Calculated properties

Compound  System  Functional  Remark  Result
O2* dissociation to 2 O* on Ir(111) pre-covered with 9.7 O atoms/nm²  cell cross-section 1.03 nm^2  optB88-vdW//rev-vdW-DF2  the same calculation in rev-vdW-DF2 missed its lab check on clean surfaces' barriers; the barrier may be too high, as the path starts above the reactants' lowest state; the layer rearranges into a higher form than its reference, and a lower one may exist; the search may have missed a lower arrangement of the layer; any barrier to entering the layer is left out  apparent activation barrier, referenced to the gas-phase reactant -0.12 eV
reaction AlH3(N(CH3)3)* → AlH2(N(CH3)3)* + H* on Al-terminated RuAl(100) precovered with 14.9 Al per nm²  cell cross-section 1.07 nm^2  RPBE//rev-vdW-DF2  the layer is metastable  apparent activation barrier, referenced to the gas-phase reactant 0.00 eV; ΔEa,app (covered − clean), with gas-phase reference states 0.44 eV
fluorine transfer to the surface (MoF6* → MoF5* + F*) on tetragonal MoSi2(112) with Si termination and an initial F adatom density of 9.7 nm⁻²  cell cross-section 1.24 nm^2  optB88-vdW//rev-vdW-DF2  the same calculation in rev-vdW-DF2 missed its lab check on clean surfaces' barriers; the barrier may be too high, as the path starts above the reactants' lowest state; the surface itself rearranges; the layer rearranges into a higher form than its reference, and a lower one may exist; may include a further rebuilding of the surface; any barrier to entering the layer is left out  apparent activation barrier, referenced to the gas-phase reactant -0.81 eV
reaction HiPr-amd* → iPr-amd* + H* on Cu(111)  HiPr-amd: N,N'-diisopropylacetamidine, iPr-amd: N,N'-diisopropylacetamidinate  RPBE//rev-vdW-DF2  -  apparent activation barrier, referenced to the gas-phase reactant 1.80 eV
surface reaction CH3OH(ads) → CH3O(ads) + H(ads) on Cp-covered Mo(110) (2.3 Cp nm⁻²)  cell cross-section 1.75 nm^2  r²SCAN+rVV10//rev-vdW-DF2  the same calculation in rev-vdW-DF2 missed its lab check on clean surfaces' barriers; the barrier may be too high, as the path starts above the reactants' lowest state; any barrier to entering the layer is left out  apparent activation barrier, referenced to the gas-phase reactant -0.43 eV
reaction Al(acac)I2* → AlI2* + acac* on Al-terminated θ-CuAl2(001)  acac: acetylacetonate  RPBE//rev-vdW-DF2  DFT didn't follow the whole path  apparent activation barrier, referenced to the gas-phase reactant 0.58 eV
the reaction Ta((CH3)3CN)(N(CH3)2)3* → Ta(N(CH3)2)3* + (CH3)3CN* on Si-terminated TaSi2(10-12)  -  RPBE//rev-vdW-DF2  -  apparent activation barrier, referenced to the gas-phase reactant 1.89 eV
reaction RhCp(CO)2* → Rh(CO)2* + (Cp)* on Rh(111) precovered with 1.3 (Cp) per nm²  cell cross-section 1.57 nm^2  rev-vdW-DF2  this method missed its lab check on clean surfaces' barriers; DFT didn't follow the whole path  apparent activation barrier, referenced to the gas-phase reactant -2.70 eV
reaction Ru(cymene)(chd)* → Ru(chd)* + cymene* on Ru(0001) precovered with 10.1 H per nm²  1.59 nm² cell, chd: 1,3-cyclohexadiene, cymene: p-cymene  rev-vdW-DF2  this method missed its lab check on clean surfaces' barriers; the search may have missed a lower arrangement of the layer; the path may rise further; any barrier to entering the layer is left out; only an estimate, as no saddle converged  apparent activation barrier, referenced to the gas-phase reactant -0.44 eV
transfer of one hydrogen atom from SiH4* to the surface, leaving SiH3*, on Co/Si-terminated CoSi(100) at an initial coverage of 20.5 Co* per nm²  cell cross-section 1.17 nm^2  r²SCAN+rVV10//rev-vdW-DF2  the same calculation in rev-vdW-DF2 missed its lab check on clean surfaces' barriers; the energy of spin polarization is rev-vdW-DF2's; the barrier may be too low, as DFT didn't follow the whole path; the slab's lower magnetic state isn't used  apparent activation barrier, referenced to the gas-phase reactant -2.14 eV
surface reaction CpAl(N(CH3)2)2(ads) → Al(N(CH3)2)2(ads) + Cp(ads) on Al/Co-terminated CoAl(110)  -  rev-vdW-DF2  this method missed its lab check  apparent activation barrier, referenced to the gas-phase reactant -2.97 eV
SiH2Cl2(ads) → SiHCl2(ads) + H(ads) on Si-terminated IrSi(011) (axes b < a < c)  -  RPBE//rev-vdW-DF2  -  apparent activation barrier, referenced to the gas-phase reactant 0.37 eV
the reaction WO2I2* → WO2I* + I* on Si-terminated tetragonal WSi2(112)  -  optB88-vdW//rev-vdW-DF2  the same calculation in rev-vdW-DF2 missed its lab check; the saddle is mainly another motion than the bond's breaking  apparent activation barrier, referenced to the gas-phase reactant -2.94 eV
the reaction Ni(CO)4* → Ni(CO)3* + CO* on Ni/Si-terminated NiSi(111) precovered with 2.6 H per nm²  1.16 nm² cell  rev-vdW-DF2  this method missed its lab check on clean surfaces' barriers; only an estimate, as no saddle converged  apparent activation barrier, referenced to the gas-phase reactant -0.82 eV
the reaction Ru(EtCp)2* → Ru(cyclo[C(CHCH3)CHCHCHCH])(EtCp)* + H* on Ru/Si-terminated CsCl-type RuSi(110)  -  RPBE//rev-vdW-DF2  the top lies below the separated reactants or products  apparent activation barrier, referenced to the gas-phase reactant 1.71 eV
the reaction C2H6* → 2 CH3* on Co/Si-terminated CoSi2(110)  -  RPBE//rev-vdW-DF2  -  apparent activation barrier, referenced to the gas-phase reactant 2.89 eV
the reaction SiH3CH3* → CH3* + SiH3* on Si-terminated NiSi2(111)  -  RPBE//rev-vdW-DF2  -  apparent activation barrier, referenced to the gas-phase reactant 1.96 eV
elementary step SiClI3* → SiClI2* + I* on the Si-terminated (011) surface of MnP-type RhSi (axes b < a < c)  -  RPBE//rev-vdW-DF2  a reactant or product has no intact minimum; further bonds break past the saddle; the top lies below the separated reactants or products  apparent activation barrier, referenced to the gas-phase reactant 0.34 eV
transfer of one N(CH3)2 group from adsorbed Al(N(CH3)2)2(acac) to the Al/Sc-terminated Al3Sc(111) surface to leave adsorbed Al(N(CH3)2)(acac)  acac: acetylacetonate  RPBE//rev-vdW-DF2  -  apparent activation barrier, referenced to the gas-phase reactant 0.89 eV
the reaction Si2H6* → 2 SiH3* on Si-terminated TiSi(210) (axes b < c < a)  -  rev-vdW-DF2  this method missed its lab check  apparent activation barrier, referenced to the gas-phase reactant -1.39 eV
SiHCl3* → SiCl3* + H* on the Si-terminated Mo3Si(110) surface  -  RPBE//rev-vdW-DF2  the saddle is mainly another motion than the bond's breaking  apparent activation barrier, referenced to the gas-phase reactant 0.29 eV
bond-breaking step that turns adsorbed CH3CHCHC(CH3)O into adsorbed CH3CCHC(CH3)O plus hydrogen adatom on Al/Ni-terminated NiAl(110)  -  RPBE//rev-vdW-DF2  -  apparent activation barrier, referenced to the gas-phase reactant 1.12 eV
breakup of surface-bound CH3Cl into an adsorbed CH3 fragment and one chlorine adatom on the scandium/silicon-terminated (010) face of ScSi (c the shortest axis, b the longest)  -  rev-vdW-DF2  this method missed its lab check  apparent activation barrier, referenced to the gas-phase reactant -0.51 eV